Calculated properties

PBEsol run on W_6 cluster on the clean RuAl(110) surface, lowest-energy structure lying parallel to the surface finished: minimum intra-cluster W-W bond length = 2.41 angstrom, distance to the nearest surface Ru atom = 2.37 angstrom, cluster charge by Bader (QTAIM) partitioning = -0.41 e, cluster net spin magnetic moment from Hirshfeld analysis = 0.0 Bohr magnetons, energy to detach the cluster from the support with its shape held frozen (positive if bound) = 23.17 eV
r2SCAN+rVV10 run on W_2 cluster on the clean IrO₂(110) surface, lowest-energy structure lying parallel to the surface (remark: the thin slab distorts) finished: minimum intra-cluster W-W bond length = 2.57 angstrom, distance to the nearest surface O atom = 1.95 angstrom, cluster charge by Bader (QTAIM) partitioning = 3.02 e, cluster net spin magnetic moment from Hirshfeld analysis = 0.0 Bohr magnetons, energy to detach the cluster from the support with its shape held frozen (positive if bound) = 11.92 eV